Simulation summary

AlB2-type NbB₂ [P6/mmm] | DFT-LDA | density of states within about 0.4 eV of the Fermi level: 0.351 states/eV per atom